{"compound": "Ag₂Cu₂FeGa₃Se₈", "space_group": "P4̄m2", "method": "DFT-HSE06", "calculated least direct gap [eV]": 1.09, "calculated band gap with spin-orbit coupling [eV]": 1.05}
{"compound": "BaClF5", "space_group": "I4/mcm", "method": "DFT-r2SCAN", "calculated band gap [eV]": 2.6}
{"compound": "VCrCo₂Si₂(013) slab", "space_group": "P2₁/m", "method": "DFT-r2SCAN", "surface energy [J/m²]": 2.5}
{"compound": "Ga₅C₄", "space_group": "P2₁/c", "method": "DFT-r2SCAN", "net moment [μB per atom]": 0.0}
{"compound": "Li26AgBi9", "space_group": "P31m", "method": "r2SCAN+rVV10", "net moment [μB per atom]": 0.0}
{"compound": "Heusler LuCo₂Sn", "method": "DFT-r2SCAN", "volume [Å³ per atom]": 16}
{"compound": "K₆PbMgSc₄S₁₂(131) slab", "space_group": "P2/m", "method": "DFT-r2SCAN", "surface energy [J/m²]": 0.3}
{"compound": "SrLaMo", "space_group": "Pbcm", "method": "DFT-r2SCAN", "largest atomic moment [μB]": 0.21, "magnetisation [T]": 0.03, "size of the spin polarisation at Fermi level [%]": 1}
{"compound": "AgBI₄", "space_group": "Cmcm", "method": "DFT-r2SCAN", "energy of formation [eV per atom]": -0.1}
{"compound": "NaCr5C9Se8", "space_group": "C2/m", "method": "DFT-PBEsol", "density [g/cm³]": 4.33, "energy above competing phases [meV/atom]": 36, "states at Fermi level [per eV per atom]": 0.06}
{"compound": "MnOs₂O₆", "space_group": "C2/m", "method": "DFT-r2SCAN", "largest atomic moment [μB]": 2.87, "magnetisation [T]": 0.00, "size of the spin polarisation at Fermi level [%]": 0.00}
{"compound": "Zr₃Nb₂Sn₂As", "space_group": "P4/mmm", "method": "DFT-r2SCAN", "volume [Å³ per atom]": 21}